DFT results

the ThIrAl(10-10) surface (P-62m, hexagonal) (18.5 Å thick film) was studied in HSE06, where its electronic DOS in a window of about ±0.2 eV centered on the Fermi energy equals 0.517 states/eV per atom.
Within WC, the diiron trioxide(10-11) surface (R-3c, rhombohedral) (7.8 Å thick film) (remark: doubtful: it includes the strain energy of another functional's geometry) is found to have an E_surf of 1.7 J m⁻². Experiment gives Fe2O3 (haematite, R-3c) a mean surface energy of 1.357 J/m² (surface free energy in vacuo).